{"formula": "orthorhombic Ag3Pt3Ru2", "sg": "No. 25", "xc": "PBEsol", "ρ_calc [g cm⁻³]": 15.16, "mean distance to the closest neighbouring atom [angstrom]": 2.719, "unit-cell parameter a [angstrom]": 4.560, "lattice parameter b [angstrom]": 5.494, "lattice constant c [angstrom]": 4.856, "⟨d⟩ from the Pt site to its 12 NNs [angstrom]": 2.778}
{"formula": "NiAs-type PtSn", "sg": "P63/mmc", "xc": "r²SCAN", "ρ_calc [g cm⁻³]": 12.84, "mean distance to the closest neighbouring atom [angstrom]": 2.746, "unit-cell parameter a [angstrom]": 4.136, "lattice constant c [angstrom]": 5.477, "⟨d⟩ from the Sn site to its 6 NNs [angstrom]": 2.753, "experiment": "density 13.18 g/cm³ (niggliite, nickeline group), a = 4.1, c = 5.42 Å (NiAs type)"}
{"formula": "monoclinic C6H4ClNO", "sg": "No. 4", "xc": "r²SCAN+D3(BJ)", "ρ_calc [g cm⁻³]": 1.571, "mean distance to the closest neighbouring atom [angstrom]": 1.201, "unit-cell parameter a [angstrom]": 7.206, "lattice parameter b [angstrom]": 3.735, "lattice constant c [angstrom]": 11.40, "∠(a, c) of the conventional cell [deg]": 102.9}
{"formula": "Cu2MgGeS2Se2", "sg": "C2", "xc": "HSE06", "ρ_calc [g cm⁻³]": 4.390, "mean distance to the closest neighbouring atom [angstrom]": 2.320, "unit-cell parameter a [angstrom]": 12.12, "lattice parameter b [angstrom]": 5.582, "lattice constant c [angstrom]": 5.595, "∠(a, c) of the conventional cell [deg]": 116.9}
{"formula": "cubic WRb2Br6", "sg": "No. 225", "xc": "PBEsol", "ρ_calc [g cm⁻³]": 5.007, "mean distance to the closest neighbouring atom [angstrom]": 2.768, "unit-cell parameter a [angstrom]": 10.34, "⟨d⟩ from the W site to its 6 NNs [angstrom]": 2.513, "experiment": "a = 10.5 Å (cubic)"}
{"formula": "tetragonal ScBiOS2", "sg": "No. 129", "xc": "PBEsol", "ρ_calc [g cm⁻³]": 5.908, "mean distance to the closest neighbouring atom [angstrom]": 2.388, "unit-cell parameter a [angstrom]": 3.778, "lattice constant c [angstrom]": 13.16, "⟨d⟩ from the Bi site to its 4 NNs [angstrom]": 2.298}
{"formula": "CsKNa2Mg4P4", "sg": "I4mm", "xc": "HSE06", "ρ_calc [g cm⁻³]": 2.377, "mean distance to the closest neighbouring atom [angstrom]": 2.839, "unit-cell parameter a [angstrom]": 6.162, "lattice constant c [angstrom]": 16.16, "⟨d⟩ from the P site to its 4 NNs [angstrom]": 2.612}
{"formula": "rhombohedral Ni2CuIO6", "sg": "No. 146", "xc": "PBEsol", "ρ_calc [g cm⁻³]": 6.442, "mean distance to the closest neighbouring atom [angstrom]": 1.963, "unit-cell parameter a [angstrom]": 5.210, "⟨d⟩ from the Cu site to its 6 NNs [angstrom]": 2.146}
{"formula": "trigonal IrMnLiO6", "sg": "No. 163", "xc": "r²SCAN", "remark": "doubtful", "ρ_calc [g cm⁻³]": 6.109, "mean distance to the closest neighbouring atom [angstrom]": 1.912, "unit-cell parameter a [angstrom]": 4.985, "lattice constant c [angstrom]": 8.843}
{"formula": "Y2Cu3Al", "sg": "R-3m", "xc": "r²SCAN", "ρ_calc [g cm⁻³]": 6.226, "mean distance to the closest neighbouring atom [angstrom]": 2.758, "unit-cell parameter a [angstrom]": 5.379, "lattice constant c [angstrom]": 12.63, "⟨d⟩ from the Cu site to its 6 NNs [angstrom]": 2.665}
{"formula": "tetragonal Al5Co4Zr", "sg": "No. 123", "xc": "r²SCAN", "ρ_calc [g cm⁻³]": 6.034, "mean distance to the closest neighbouring atom [angstrom]": 2.495, "unit-cell parameter a [angstrom]": 2.849, "lattice constant c [angstrom]": 15.66, "⟨d⟩ from the Zr site to its 12 NNs [angstrom]": 2.937}
{"formula": "monoclinic Ti2SSe3", "sg": "No. 6", "xc": "r²SCAN+rVV10", "ρ_calc [g cm⁻³]": 4.698, "mean distance to the closest neighbouring atom [angstrom]": 2.483, "unit-cell parameter a [angstrom]": 6.043, "lattice parameter b [angstrom]": 3.510, "lattice constant c [angstrom]": 6.078, "∠(a, c) of the conventional cell [deg]": 90.07}
{"formula": "hexagonal GaHf4GeC2", "sg": "No. 187", "xc": "r²SCAN", "ρ_calc [g cm⁻³]": 11.46, "mean distance to the closest neighbouring atom [angstrom]": 2.421, "unit-cell parameter a [angstrom]": 3.284, "lattice constant c [angstrom]": 13.66, "⟨d⟩ from the Hf site to its 3 NNs [angstrom]": 2.267}
{"formula": "monoclinic GaIn5N3As3", "sg": "No. 8", "xc": "r²SCAN", "ρ_calc [g cm⁻³]": 6.169, "mean distance to the closest neighbouring atom [angstrom]": 2.250, "unit-cell parameter a [angstrom]": 16.69, "lattice parameter b [angstrom]": 3.901, "lattice constant c [angstrom]": 7.739, "∠(a, c) of the conventional cell [deg]": 103.3}
{"formula": "hexagonal lithium cobalt oxide", "sg": "No. 194", "xc": "PBEsol", "ρ_calc [g cm⁻³]": 5.009, "mean distance to the closest neighbouring atom [angstrom]": 1.961, "unit-cell parameter a [angstrom]": 2.809, "lattice constant c [angstrom]": 9.498, "⟨d⟩ from the Li site to its 6 NNs [angstrom]": 2.125, "experiment": "LiCoO2 (α-NaFeO2 type, R-3m): density 5.06 g/cm³ (theoretical density of the crystal)"}
{"formula": "tetragonal InAg2Ce", "sg": "No. 131", "xc": "PBEsol", "ρ_calc [g cm⁻³]": 8.887, "mean distance to the closest neighbouring atom [angstrom]": 2.976, "unit-cell parameter a [angstrom]": 7.079, "lattice constant c [angstrom]": 7.020}